Computed values

Task: estimate the B2GP-PLYP-D3(BJ)//ωB97X-D3(BJ) result for the gas-phase dissociative ionization e⁻ + As(NH2)(NHtBu)2 → As(NH2)(NHtBu)⁺ + NHtBu + 2 e⁻ (remark: not checked against measurements).
Answer: thermochemical threshold at 0 K 8.59 eV

Task: estimate the PBEsol result for an interstitial oxygen atom at a ⟨100⟩-type edge dislocation in tungsten [Im-3m] (b = ⟨100⟩, ξ ∥ ⟨011⟩, (011) glide plane, defect repeated periodically every 8.9 Å along the line).
Answer: nearest-neighbor distance of O at the dislocation core 2.03 angstrom, Löwdin Q(O), core site -0.53 e, core-centre distance of the minimum-energy site 1.8 angstrom and excess Voronoi volume of its most stable site in the clean dislocation core 14.2 %

Task: estimate the r²SCAN result for N incorporated on the O sublattice in hafnium silicate [I4_1/amd] (net spin moment: 0 μB for charge +5, 1 μB for charge +4, metastable defect configuration for charge +4) (remark: it has rearranged away from the named sites; the same atoms are lower as another defect; an unsure charge correction; this method missed its lab check).
Answer: (4+/5+) CTL above the VBM 1.33 eV and (4+/5+) CTL below the CBM 4.67 eV

Task: estimate the B2GP-PLYP-D3(BJ)//ωB97X-D3(BJ) result for the process e⁻ + SeCl(NiPr2) → SeCl + NiPr2⁻ (dissociative attachment, gas phase) (remark: not checked against measurements).
Answer: thermochemical threshold at 0 K 1.64 eV

Task: estimate the LAK on r2SCAN geometries result for an O atom (bonded to 2 In and 1 Ga; 3.23 Å from the defect) at interstitial H (charge -1; as H on metal; nearest metals In at 1.8 Å, Ga at 1.9 Å, Zn at 2.5 Å, Zn at 3.2 Å and In at 3.3 Å) in amorphous oxide with a metal composition of In:Ga:Zn = 2:1:3 (remark: such values missed their lab check; a learned potential made the glass; usually not the lowest form at this charge; includes a lasting rearrangement of the glass).
Answer: C_Q (e²qQ/h) of ¹⁷O 3.06 MHz

Task: estimate the r2SCAN+rVV10 on r2SCAN geometries result for an Mo atom dissolved interstitially in amorphous Sc2O3 (charge state q = 0, arithmetic mean over cells) (remark: not checked against measurements; a learned potential made the glass; a lower path may be missing).
Answer: barrier to diffuse 10 Å from its lowest-energy site 2.44 eV

Task: estimate the r2SCAN ΔSCF on r2SCAN+rVV10 geometries result for a C atom (bonded to O and W, and to N of the surface; C-O 1.33 Å, C-W 2.22 Å, C-surface N 1.35 Å) of intact adsorbed W(CO)6 on bare AlN(10-10) (coverage 1.08 per nm²) (remark: its lab check passed, but had no case like this; at best metastable, as a reacted form is lower; a bond of the surface opens; less sure, as electrons probably drifted into a level that the hole pulls down).
Answer: binding energy E_b of the carbon 1s level with respect to the vacuum level of the surface without adsorbates (calibrated to one measured line) 290.90 eV

Q: What does r2SCAN on HSE06 geometries give for N incorporated on the O sublattice paired with N incorporated on the O sublattice in theta-aluminum oxide (charge +1, spin 1/2, on the O site with 3 Al at a mean 1.79 Å and the O site with 3 Al at a mean 1.79 Å, about C2h symmetry, nucleus: N with 1 N at 1.39 Å and 3 Al at 1.99 to 2.04 Å, part of the defect and with the most spin, mean of 2 alike) (remark: this charge is never the stable one; in a test radical the isotropic part was over 25% off the all-electron value)?
A: The isotropic ¹⁴N hfcc is 21.0 MHz and the axial part b of the ¹⁴N hyperfine interaction (A∥ = a_iso + 2b) is 21.1 MHz.

Q: What does PBEsol on HSE06 geometries give for Rh incorporated on the Ga sublattice in wurtzite gallium nitride (charge -1, spin 3/2, about C3v symmetry, nucleus: N with 4 Ga at 1.95 to 1.96 Å, 3.24 Å from the atom with the most spin)?
A: The isotropic ¹⁴N hfcc is 2.68 MHz, the axial part b of the ¹⁴N hyperfine interaction (A∥ = a_iso + 2b) is 0.19 MHz, the ¹⁴N NQCC is 0.00 MHz and the spin density integrated over the atom's Voronoi cell is 0.018 electrons.

Task: estimate the PBE0-D3(BJ)/SMD//B3LYP-D4 result for acid hydrolysis of the Si–O bond in the SiO2 cluster model Si(OH)3-OSi(OH)3 by aqueous H3O⁺ (explicit solvation by 6 further H2O, 1 mol dm⁻³ etchant, by an associative mechanism) (remark: this method missed its lab check; probably too high, as the hydronium must stay beside the bond).
Answer: reactant-complex free energy at 25 °C, referenced to the free reactants 0.8 kJ mol⁻¹, relative Gibbs energy of the intermediate adduct (25 °C, separated reactants taken as zero) 53.9 kJ mol⁻¹, Gibbs free energy ΔG at 25 °C of the second transition state, involving cleavage of the Si–O bond and 2 hydrogen transfers, referenced to infinitely separated reactants 77.0 kJ mol⁻¹ and Gibbs free energy of the product complex relative to the separated reactants at 25 °C 20.0 kJ mol⁻¹

Q: What does r2SCAN+rVV10 give for polar orthorhombic (Pca21) ZrO2 with Sc on 12.5% of the cation sites and W on 6.25% of the cation sites (stress-free, one quasi-random Zr26Sc4W2O64 cell)?
A: The effective coordination number of O is 3.3 and the mean bond length around O is 2.118 angstrom.

Q: What does PBEsol on HSE06 geometries give for a substitutional Au impurity paired with a substitutional Se impurity in diamond cubic silicon [Fd-3m] (charge +2, spin 1/2, about Cs symmetry, nucleus: Si with 4 Si at 2.35 to 2.37 Å, 7.82 Å from the atom with the most spin, mean of 2 alike) (remark: the isotropic part lacks core polarization)?
A: The Fermi-contact hyperfine coupling a for silicon-29 is -8.85 MHz and the b(²⁹Si) (A∥ = a + 2b) is -2.49 MHz.

Task: estimate the DD-r2SCAN + one-dimensional multiphonon theory with HSE06 coupling result for Br incorporated on the O sublattice in monoclinic gallium(III) oxide (oxygen site having 3 gallium neighbours, mean distance 1.91 Å, excess of spin-up over spin-down worth 0 μB at charge +3 and 1 μB at charge +2) (remark: one charge is never the lowest (negative U); one vibration describes it poorly; from an extrapolated curve; other routes probably dominate; such values missed their lab check badly, and real capture can be far faster).
Answer: direct multiphonon-emission cross section for conduction-band electron capture at room temperature, q = +3 5.4e-17 cm²

Q: What does PBEsol on r2SCAN+rVV10 geometries give for a shorted capacitor of tetragonal (P4mm) PbZr0.5Ti0.5O3 (001) between Rh(001) electrodes (17 cation planes thick, ending in (Zr,Ti)O2, ordered alloy, fcc Rh strained to fit the film, abrupt single-domain model) (remark: not checked against measurements; the electrode is strained by up to 6.0%)?
A: The out-of-plane internal field E_int in the film (positive if parallel to the polarization) is -2.6 MV/cm.

Q: What does PBEsol give for the band of the O-H stretch of weakly hydrogen-bonded OH bonded to Si (one mode per cell) at the reacting site after the step O-HfCl3* + MeNH2 → O-HfCl2(NHMe)* + HCl (earlier: HfCl4 binds at O-H and loses Cl as HCl) on (101) surface of α-cristobalite SiO2 with 4.9 Q³ silanols/nm² (cell area 1.6 nm²) (remark: not checked against measurements; another conformer than in r2SCAN+rVV10; the product may have lower forms; rough, from few k-points)?
A: The in-plane infrared intensity I_x + I_y per cell is 65 km/mol.

Q: What does r2SCAN+rVV10 give for t-phase ZrO2 (P42/nmc) anion-doped with S on 6.25% of the anion sublattice (unstrained Zr32O60S4 supercell) (remark: the tetragonal cell is distorted, and is tetragonal only on average)?
A: The average AIM (Bader) charge of S is -1.15 e.

Task: estimate the r²SCAN result for W in an interstitial position in zinc-blende gallium arsenide (net magnetization 2 μB (q = +2), 1 μB (q = +1)) (remark: this method missed its lab check).
Answer: (+/2+) CTL above the VBM 0.26 eV and (+/2+) CTL below the CBM 0.70 eV

Q: What does HSE06 give for Li incorporated on the Pb sublattice in rock-salt lead selenide (remark: this method missed its lab check)?
A: The highest stable charge state is 0.00 e and the lowest stable charge state is -1 e.

Q: What does optB88-vdW//rev-vdW-DF2 give for AlH2F adsorbed on Al/Ru-terminated RuAl(110) (remark: the same calculation in rev-vdW-DF2 missed its lab check on binding energies)?
A: The harmonic Gibbs free energy of adsorption at 10 Pa and 200 °C is -2.39 eV, the harmonic Gibbs free energy of adsorption at 10 Pa and 300 °C is -2.15 eV and the harmonic Gibbs free energy of adsorption at 10 Pa and 400 °C is -1.91 eV.

Task: estimate the rev-vdW-DF2 result for the reaction CoCp(CO)2* → Co(CO)2* + (Cp)* on Co/Si-terminated CoSi(100) precovered with 6.4 Cl per nm² (surface cell area 1.56 nm²) (remark: the surface itself rearranges; the layer rearranges into a higher form than its reference, and a lower one may exist; DFT didn't follow the whole path).
Answer: stretched Co-C bond length in the TS geometry (bond breaking) 2.56 angstrom, magnitude of the imaginary vibrational wavenumber at the saddle point, slab kept rigid 74 cm^-1, net atomic Bader charges summed over the adsorbate in the transition state -0.52 e and change in forward activation energy on including zero-point energy -0.08 eV

Task: estimate the r2SCAN+rVV10 result for a freestanding rutile-type TiO2 (P42/mnm) nanosheet with (001) faces and a thickness of 10 cation layers (2×2 cell, 4 × (O → 2 F) on each face, 84 Å² cell) (remark: not checked against measurements).
Answer: surface energy γ (mean of both faces, relative to the crystal and free HF and H2O at 0 K) -0.03 J/m^2, ΔE_rxn per O exchanged for 2 F (clean-slab reference, HF consumed, H2O formed, negative if favored) -2.225 eV, absolute electrostatic potential energy difference between the vacuum regions on either side of the slab 0.02 eV and change in ionization potential relative to the bare film (from the bulk VBM, averaged over both surfaces) 2.67 eV

Task: estimate the DD-PBE0 result for oxygen vacancy in amorphous In–W–Zn–O (In:W:Zn = 3:1:2) (remark: a learned potential made the glass; not checked against measurements; in r2SCAN it would probably ionise first at most sites; a larger cell would probably lower r2SCAN's barrier at some sites).
Answer: σ(E_m,min) over sites, single vacancy hop, q = 0 0.67 eV

Q: What does HSE06 give for a N-on-B antisite defect in hexagonal boron nitride (at the measured lattice, charge +1, spin 1/2, about D3h symmetry, nucleus: B with 3 N at 1.44 to 1.46 Å, 5.0 Å from the atom with the most spin, mean of 6 alike) (remark: in a test radical the isotropic part was over 25% off the all-electron value)?
A: The ¹¹B Fermi contact term A_iso is -0.41 MHz and the ¹¹B anisotropic hyperfine constant b (A∥ = a + 2b) is 0.18 MHz.

Q: What does LAK on r2SCAN geometries give for an O atom (bonded to 3 In and 1 Zn; 3.03 Å from the defect) at an O vacancy (charge +2; the missing O was bonded to 3 In and 1 Zn; nearest metals Zn at 1.8 Å, In at 2.5 Å, In at 2.7 Å, In at 2.7 Å and Zn at 3.0 Å) in non-crystalline In-Zn oxide of metal composition In:Zn = 1:1 (remark: such values missed their lab check; a learned potential made the glass; includes a lasting rearrangement of the glass; the sign means little, as η is near 1)?
A: The C_Q (e²qQ/h) of ¹⁷O is -1.30 MHz.

Task: estimate the r2SCAN molecular dynamics result for the recoil ejection of Hf from the surface of amorphous HfO2 with 6.7 OH per nm², then modified (OH replaced by Cl: 1.7 per nm²) (kick along the outward normal to the Hf atom, which has 6 Hf-O and 1 Hf-Cl bonds to the surface and lies 3.57 Å below the highest atom, 1.19 nm² cell at 0 K, one trajectory after a recoil of 12.68 eV, the departing fragment being the kicked atoms with any ligands that hung on them, less any that have broken away) (remark: may be off, as the trajectory didn't conserve energy well; a learned potential made the glass).
Answer: Δz_frag at t = 14.8 fs 0.53 angstrom, Δz_frag at t = 31.3 fs 1.01 angstrom, Δz_frag at t = 53.8 fs 1.50 angstrom, Δz_frag at t = 89.8 fs 2.01 angstrom, Δz_frag at t = 151.3 fs 2.50 angstrom and Δz_frag at t = 238.3 fs 3.00 angstrom

Task: estimate the HSE06 result for Al on Ge's site next to N on O's site in rutile GeO2 [P42/mnm] (charge +1, spin 1/2, about C1 symmetry, nucleus: O with 3 Ge at 1.88 to 1.92 Å, 2.98 Å from the atom with the most spin) (remark: this charge is never the stable one).
Answer: isotropic hyperfine parameter a for ¹⁷O -2.14 MHz, A_dip(¹⁷O) (A∥ = A_iso + 2A_dip) -1.71 MHz, e²qQ/h for ¹⁷O 8.01 MHz, quadrupole asymmetry parameter 0.29, spin density integrated over the atom's Voronoi cell 0.009 electrons and p-orbital spin population in the atom's PAW sphere 0.007 electrons

Task: estimate the ωB97M-V//r2SCAN+rVV10 result for the ligand transfer F* + AlCl2(CH3) → Cl* + AlFCl(CH3), which hands Cl to a top La atom (originally bonded to 9 F) on LaF3(0001) (1.33 nm² cell) (remark: r2SCAN+rVV10 missed its lab check on barriers; a higher saddle may lie on the way; a lower path may exist; other bonds change too).
Answer: activation barrier relative to the adsorbed state 0.83 eV, transition-state energy vs. reactants at infinite separation -1.40 eV, E_a,rev (from the adsorbed products) 1.38 eV and E_a,overall (largest rise from any state to a later one, incl. desorption) 2.37 eV

Task: estimate the r²SCAN result for diffusion of Zn along the (10-13)[1-210] symmetric tilt GB in hcp Ru (remark: this method missed its lab check).
Answer: segregation energy relative to the most stable site in bulk Ru (negative = favourable) -0.65 eV

Task: estimate the PBEsol ΔSCF on r2SCAN geometries result for C incorporated on the O sublattice paired with Cl incorporated on the O sublattice in baddeleyite (zirconium dioxide) (charge +3, on the O site with 3 Zr at 2.05 to 2.16 Å, atom: Zr with 5 O at 2.04 to 2.21 Å, 1 Cl at 2.45 Å and 1 C at 2.52 Å, 2.2 Å from the defect) (remark: such values missed their lab check, which had only other elements).
Answer: Zr 3d core-level binding energy shift from the defect-free crystal 0.15 eV

Task: estimate the transition-state theory on RPBE with PBEsol's prefactor result for a H adatom on Zr(0001) (remark: the same calculation in r2SCAN+rVV10 missed its lab check on barriers; the program warned about an electronic state; the slab's magnetism may be an artefact).
Answer: rate constant k_hop(25 °C) per path, easiest direction 6.1e+08 s⁻¹, rate constant k_hop(100 °C) per path, easiest direction 4.7e+09 s⁻¹, rate constant k_hop(250 °C) per path, easiest direction 5.1e+10 s⁻¹ and rate constant k_hop(400 °C) per path, easiest direction 1.9e+11 s⁻¹

Q: What does transition-state theory on RPBE with r2SCAN+rVV10's prefactor give for a single Au adatom on Pt(100) (remark: the same calculation in r2SCAN+rVV10 missed its lab check on barriers)?
A: The rate constant k_hop(25 °C) per path, easiest direction is 5100 s⁻¹, the rate constant k_hop(100 °C) per path, easiest direction is 270000 s⁻¹, the rate constant k_hop(250 °C) per path, easiest direction is 2.5e+07 s⁻¹ and the rate constant k_hop(400 °C) per path, easiest direction is 3.1e+08 s⁻¹.

Q: What does HSE06 give for Al incorporated on the Si sublattice paired with F incorporated on the C sublattice in 4H-silicon carbide (4H polytype, charge +1, spin 1/2, on the hexagonal site of Si and the quasi-cubic site of C, about Cs symmetry, nucleus: Al with 3 C at 1.93 to 1.95 Å and 1 F at 1.95 Å, part of the defect, 3.43 Å from the atom with the most spin) (remark: this charge is never the stable one; the isotropic part lacks core polarization)?
A: The ²⁷Al principal hyperfine constant A_ii (smallest in magnitude) is 3.38 MHz, the ²⁷Al principal hyperfine constant A_ii (middle in magnitude) is 3.68 MHz and the largest-magnitude principal value of the ²⁷Al hyperfine tensor is 12.9 MHz.